CrIr3 [P63/mmc] by MACE-MPA-0 (machine-learned potential) → volume 14 Å³/atom
monoclinic NiC2N2S2 [C2/m, no. 12], Pt_Ni defect, 1 in 4 by r²SCAN → net spin moment of the cell 6 μB, largest spin moment on one atom 1.464 μB
TaSi2 [P3212], Ir substituting for Ta, 1 in 9 by GGA-PBEsol → substitution energy 1.3 eV
triclinic Cd5HgTe6 [P1, no. 1], Va_Te^0 defect (site 2 of 6), 24-atom cell, from the pure elements by LDA (remark: doubtful: it includes the strain energy of another functional's geometry) → formation energy 2.4 eV
Ta3Ag2, slab cut parallel to the (110) plane, about 7 Å thick by GGA-PBEsol → density of states within about 0.2 eV of the Fermi level 0.705 states/eV per atom
tetragonal Rh2AgZn3 [P4/mmm, no. 123], (110) facet, 8.6 Å film by r²SCAN+SOC → density of states within about 0.2 eV of the Fermi level 0.400 states/eV per atom
tetragonal NbPt3Al2 [P4/mmm, no. 123], (101) facet, 10.9 Å film by HSEsol+SOC (remark: doubtful: it includes the strain energy of another functional's geometry) → surface energy 2.3 J/m2
trigonal RuIrPd [P3m1, no. 156], (11-20) facet, 5.4 Å film by HSE (remark: doubtful: it includes the strain energy of another functional's geometry) → surface energy 2.7 J/m2
orthorhombic Ga3PAs2 [C222_1, no. 20], (110) facet, 5.3 Å film by WC (remark: doubtful: the cells may differ in a second way, such as a distortion that only some of them made, so their differences needn't come from the stated change) → ionization potential 4.7 eV
orthorhombic Cs4CdFeF8 [Cmmm, no. 65] by HSE → mean distance from Fe to its 6 nearest neighbours 2.114 Å
cubic HoNi4Au [F-43m, no. 216], Fe_Ni defect, 25% Fe by GGA-PBEsol (remark: doubtful) → change in volume per atom 1.886 %
Sn2HfF8, 2D slab by r²SCAN → electron affinity 1.5 eV
orthorhombic CsRbMgSn [Amm2, no. 38], Mg_Sn^0 defect (site 1 of 2), 32-atom cell by LDA → net spin moment of the cell 0.000 μB, largest spin moment on one atom 0.000 μB
Y2Pt [Pnma], (001) surface, 13.1 Å film by HSE → density of states within about 0.4 eV of the Fermi level 0.781 states/eV per atom
orthorhombic Au6Ag5Ge [Immm, no. 71], (001) facet, 18.3 Å film by r²SCAN → work function 4.5 eV
tetragonal MgIn2Po4 [I-42m, no. 121], (101) facet, 11.4 Å film by LDA → electron affinity 4.3 eV